Task: estimate the r2SCAN shifted to the HSE06 gap result for rubidium lanthanum copper oxide (RbLaCuO3) (space group C2/m, monoclinic).
Answer: constringence 9.1

Task: estimate the r2SCAN with HSE06 band edges result for F on O's site in Ba3Sr4O7 (space group Immm) (site 4j at 0.5 0 0.07) (remark: further charges may be stable).
Answer: trap level Et − Ev (+1/0) 3.85 eV